compound & symmetry & method & formation energy [eV atom⁻¹] \\
\hline
AlPr3C & No. 221 & DFT (PBE) & -0.29 \\